Q: What does MACE-MPA-0 (machine-learned potential) give for CaIr2In2 [I4/mmm] (started as I4/mmm)?
A: The volume is 22.2 Å³ per atom.

Q: What does TPSS give for Ti5Co6Ni [Immm] (at 1.5 GPa)?
A: The density of states within about 0.4 eV of the Fermi level is 0.802 states/eV per atom.

Q: What does LDA give for V2PdLi [P4/mmm]?
A: The density of states within about 0.2 eV of the Fermi level is 0.999 states/eV per atom.

Q: What does r²SCAN give for Zr3Ni4Si3Ge [Imm2] (-1% biaxial strain in the (001) plane)?
A: The volume is 14.2 Å³ per atom.

Q: What does rev-vdW-DF2 give for Cr2S3Se [P3m1] (-0.5% biaxial strain in the (0001) plane)?
A: The volume is 16.7 Å³ per atom.

Task: estimate the r²SCAN result for Sn3SeTe2 [P-3m1].
Answer: volume 30.5 Å³ per atom

Task: estimate the revTPSS result for Sc2SiSe [R-3m].
Answer: density of states within about 0.2 eV of the Fermi level 0.244 states/eV per atom and mean Fermi velocity 4.997 10⁵ m/s

Q: What does PET-OMAD-S (machine-learned potential) give for Hf3Zr2N4 [C2/m] (at 7.5 GPa)?
A: The volume is 12.4 Å³ per atom.

Task: estimate the PBEsol result for Fe4Sb4Se3S [P1] (at 5 GPa) (remark: doubtful).
Answer: hole mass (harmonic mean over directions) 0.783 m_e

Task: estimate the MACE-MPA-0 (machine-learned potential) result for YNi4InAl2 [R-3m].
Answer: energy of formation -0.40 eV per atom

Q: What does r²SCAN+D4 give for SbS2 [Pa-3]?
A: The density of states within about 0.4 eV of the Fermi level is 0.588 states/eV per atom.

Task: estimate the PBEsol result for Ni2Ru7 [Immm].
Answer: density of states within about 0.2 eV of the Fermi level 1.162 states/eV per atom

Task: estimate the MGGAC result for TaSn3S6Se2 [Pm] (remark: doubtful: the average over energy may be far from the value at the Fermi level itself, and can even change the other way).
Answer: density of states within about 0.4 eV of the Fermi level 0.164 states/eV per atom

Q: What does WC give for V2CoNiSi2 [P-4m2] (remark: doubtful)?
A: The net moment is 0.05 μB per atom.

Q: What does PBEsol give for Nb2MoO8 [Cmm2] (on the lattice of V2MoO8)?
A: The hole mass (harmonic mean over directions) is 2.129 m_e and the median energy of the optical transitions is 5.886 eV.

Q: What does r²SCAN give for CuAg2N [C2/m] (on the lattice of CuAg2O)?
A: The density of states within about 0.2 eV of the Fermi level is 0.361 states/eV per atom.

Task: estimate the HSE06@PBE result for Tl2SnCl6 [Fm-3m] (-1.5% biaxial strain in the (001) plane).
Answer: calculated smallest direct gap 3.535 eV

Q: What does HSE06 give for Y3GeC [Pm-3m] (on the lattice of Y3SnC)?
A: The density of states within about 0.2 eV of the Fermi level is 0.370 states/eV per atom.

Task: estimate the PET-OMat-S (machine-learned potential) result for Sc2MnNi [P4/mmm] (remark: without LO-TO splitting).
Answer: top optical phonon 229 cm⁻¹

Q: What does PBEsol give for Hf2Mn6B [Fm-3m]?
A: The density of states within about 0.2 eV of the Fermi level is 0.911 states/eV per atom, the spin polarisation near the Fermi level is -32.46 % and the largest spin moment on one atom is 1.776 μB.

Q: What does PET-OMat-S (machine-learned potential) give for NiAgPt5 [R3m] (remark: without LO-TO splitting)?
A: The top optical phonon is 234 cm⁻¹.

Task: estimate the PBEsol result for SrAgTeI [P4/nmm].
Answer: energy of formation -1.03 eV per atom

Q: What does r²SCAN give for Li2PtBr6 [Fm-3m]?
A: The calculated band gap is 1.15 eV.

Task: estimate the HSE06 result for FeInO4 [I41md] (remark: doubtful: this method may have relaxed the cell to another structure than the given one).
Answer: energy of formation -1.04 eV per atom

Q: What does HLE17 give for rutile VO2 [P4_2/mnm]?
A: The density of states within about 0.4 eV of the Fermi level is 0.441 states/eV per atom, the spin polarisation near the Fermi level is 100 % and the largest spin moment on one atom is 1.303 μB.

Q: What does r²SCAN give for Ag3CuBr8 [R-3m] (at 2 GPa)?
A: The lattice constant a is 9.304 Å, the lattice constant c is 11.76 Å, the density is 5.802 g/cm³, the mean distance to the nearest neighbour is 2.566 Å, the shortest distance from Br to its first shell of neighbours is 2.494 Å and the longest distance from Br to its first shell of neighbours is 2.699 Å.

Task: estimate the HSE06 result for NaSr3Pd [I4mm].
Answer: calculated band gap 0.00 eV

Task: estimate the MACE-MPA-0 (machine-learned potential) result for Mg2Nb2O7 [C2/m].
Answer: energy of formation -2.81 eV per atom

Task: estimate the r²SCAN result for Cs2NpI6 [Fm-3m].
Answer: energy of formation -1.70 eV per atom

Q: What does PET-MAD-S 1.6 (machine-learned potential) give for Rb2CuPo2 [Ibam] (remark: without LO-TO splitting)?
A: The top optical phonon is 156 cm⁻¹.

Q: What does HSE06 give for ZrMoWO8 [Cm] (at 3 GPa)?
A: The calculated smallest direct gap is 4.572 eV.

Task: estimate the PBEsol+DMFT result for Nb2CrMn3Ir6 [C2/m].
Answer: largest lasting moment of a d shell in the paramagnet 1.822 μB, largest instantaneous moment of a d shell 2.621 μB and mass enhancement of the quasiparticles 3.141